Calculated properties

Ru at the [1$\bar{1}$0] Σ11 (113) symmetric tilt grain boundary in bcc Mo, Mo substitutional site, 1.1 Å off the boundary plane, 1 solute/0.99 nm² by r2SCAN (remark: this method missed its lab check) => energy change on moving the solute from a substitutional site in bulk Mo to the segregation site -0.82 eV
Y at the coincidence interface of Mo(110) with Al-terminated α-Al2O3(0001), substituting on the most compressed Mo site, one solute atom per 0.77 nm², matched at 11:4 surface cells, rotated by 7.1°, Al2O3 strained by 2.4% and -3.9% by r2SCAN (remark: not checked against measurements; an idealized interface, with no sites tried inside the Al2O3; the cell's two interfaces act on each other across the thin layer) => energy change on moving the solute from a substitutional site in bulk Mo to the segregation site -1.34 eV
Si at the coincidence interface of Mo(110) with N-terminated WC-type TaN(0001), one solute atom per 1.05 nm², matched at 15:14 surface cells, rotated by 0.4°, TaN strained by 1.4% and -0.7% by RPBE (remark: not checked against measurements; an idealized interface, with no sites tried inside the TaN) => ΔE$_{seg}$ for the most stable segregation site, bulk Mo substitutional reference (negative = attractive) -0.28 eV
Co at the Mo(110)/N-terminated wurtzite AlN(000$\bar{1}$) coincidence interface, 1 solute per 0.84 nm², 6:5 surface unit cell match, twist angle 19.5°, AlN strain 1.4% and -0.6% by PBEsol (remark: not checked against measurements; an idealized interface, with no sites tried inside the AlN) => ΔE$_{seg}$ for the most stable segregation site, bulk Mo substitutional reference (negative = attractive) -0.44 eV